Relaxed structures from a DFT study of In at the Σ5 (210)[001] symmetric tilt grain boundary in fcc Rh

They can include metastable forms and reference structures, such as a clean host or a free molecule. Learned potentials proposed many of the starting structures, and made any amorphous part.

A slab (Rh150, net moment 5.2 μB), relaxed in r2SCAN with the first 25 atoms held:
150
Lattice="9.5015 -4.2492 0 0 8.4984 0 0 0 37.74" pbc="T T F"
Rh 8.548 -3.457 17.471
Rh 2.847 0.792 17.471
Rh 6.647 0.792 17.471
Rh 0.946 5.041 17.471
Rh 4.747 5.041 17.471
Rh 6.647 -1.758 18.122
Rh 0.947 2.491 18.122
Rh 4.747 2.491 18.122
Rh 8.548 2.491 18.122
Rh 2.847 6.74 18.122
Rh 0.947 0.028 19.313
Rh 4.747 0.028 19.313
Rh 8.548 0.028 19.313
Rh 2.847 4.278 19.313
Rh 6.647 4.278 19.313
Rh 6.647 -1.56 20.485
Rh 0.947 2.688 20.485
Rh 4.747 2.688 20.485
Rh 8.548 2.688 20.485
Rh 2.847 6.938 20.485
Rh 8.548 -3.306 21.118
Rh 2.847 0.943 21.118
Rh 6.647 0.943 21.118
Rh 0.946 5.192 21.118
Rh 4.747 5.192 21.118
Rh 2.856 -0.075 6.507
Rh 6.65 -0.089 6.519
Rh 4.742 4.16 6.519
Rh 8.537 4.175 6.506
Rh 6.656 -2.631 7.259
Rh 0.946 1.578 7.303
Rh 4.735 1.619 7.258
Rh 8.512 1.619 7.286
Rh 2.88 5.869 7.285
Rh 4.749 -0.955 8.027
Rh 8.584 -0.935 8.013
Rh 2.807 3.314 8.013
Rh 6.642 3.295 8.027
Rh 0.944 7.522 8.015
Rh 8.548 -3.461 8.93
Rh 2.844 0.787 8.931
Rh 6.633 0.773 8.929
Rh 0.945 5.027 8.873
Rh 4.757 5.022 8.93
Rh 6.649 -1.754 9.783
Rh 0.945 2.506 9.769
Rh 4.742 2.495 9.783
Rh 8.552 2.487 9.776
Rh 2.839 6.736 9.776
Rh 0.945 -0.071 10.603
Rh 4.745 -0.068 10.605
Rh 8.553 -0.069 10.585
Rh 2.839 4.18 10.585
Rh 6.648 4.182 10.604
Rh 8.549 -2.622 11.462
Rh 2.843 1.628 11.462
Rh 6.639 1.629 11.451
Rh 0.945 5.875 11.464
Rh 4.753 5.878 11.451
Rh 2.85 -0.934 12.313
Rh 6.649 -0.929 12.322
Rh 0.946 3.322 12.318
Rh 4.745 3.32 12.322
Rh 8.543 3.316 12.313
Rh 0.946 0.763 13.129
Rh 4.745 0.761 13.132
Rh 8.542 0.759 13.122
Rh 2.851 5.009 13.122
Rh 6.648 5.01 13.132
Rh 4.746 -1.782 14.018
Rh 8.547 -1.779 14.019
Rh 2.846 2.47 14.019
Rh 6.647 2.467 14.018
Rh 0.946 6.711 14
Rh 2.847 -0.082 14.873
Rh 6.648 -0.081 14.873
Rh 0.947 4.166 14.877
Rh 4.747 4.168 14.873
Rh 8.548 4.167 14.874
Rh 6.647 -2.648 15.672
Rh 0.946 1.599 15.671
Rh 4.746 1.602 15.672
Rh 8.547 1.603 15.67
Rh 2.846 5.852 15.67
Rh 4.747 -0.913 16.567
Rh 8.548 -0.912 16.568
Rh 2.847 3.338 16.568
Rh 6.648 3.336 16.567
Rh 0.947 7.581 16.558
Rh 4.747 -0.755 22.038
Rh 8.548 -0.758 22.039
Rh 2.847 3.492 22.039
Rh 6.648 3.494 22.037
Rh 0.947 7.747 22.026
Rh 6.647 -2.474 22.912
Rh 0.946 1.778 22.911
Rh 4.747 1.776 22.912
Rh 8.547 1.774 22.911
Rh 2.848 6.022 22.91
Rh 2.847 0.09 23.715
Rh 6.646 0.089 23.712
Rh 0.947 4.341 23.717
Rh 4.749 4.338 23.712
Rh 8.548 4.34 23.714
Rh 4.747 -1.617 24.594
Rh 8.547 -1.619 24.598
Rh 2.846 2.631 24.599
Rh 6.647 2.632 24.594
Rh 0.946 6.889 24.572
Rh 0.947 0.935 25.455
Rh 4.747 0.936 25.461
Rh 8.553 0.936 25.45
Rh 2.842 5.186 25.451
Rh 6.648 5.186 25.461
Rh 2.839 -0.75 26.266
Rh 6.643 -0.755 26.275
Rh 0.945 3.491 26.276
Rh 4.75 3.494 26.276
Rh 8.554 3.499 26.266
Rh 8.546 -2.447 27.148
Rh 2.848 1.803 27.148
Rh 6.653 1.8 27.131
Rh 4.741 6.05 27.131
Rh 0.946 6.053 27.142
Rh 0.945 0.115 27.997
Rh 4.745 0.107 27.986
Rh 8.539 0.11 27.974
Rh 2.853 4.359 27.974
Rh 6.647 4.356 27.986
Rh 6.643 -1.594 28.827
Rh 0.945 2.65 28.809
Rh 4.749 2.655 28.827
Rh 8.543 2.668 28.804
Rh 2.85 6.917 28.804
Rh 0.944 5.18 29.644
Rh 8.542 -3.329 29.733
Rh 2.849 0.92 29.733
Rh 6.653 0.938 29.719
Rh 4.739 5.187 29.719
Rh 4.73 -0.771 30.501
Rh 8.506 -0.767 30.529
Rh 2.886 3.482 30.529
Rh 6.662 3.478 30.5
Rh 0.945 7.754 30.514
Rh 6.634 -2.469 31.251
Rh 0.946 1.805 31.26
Rh 4.759 1.781 31.25
Rh 8.586 1.775 31.262
Rh 2.807 6.024 31.262
Rh 0.946 4.325 32.028
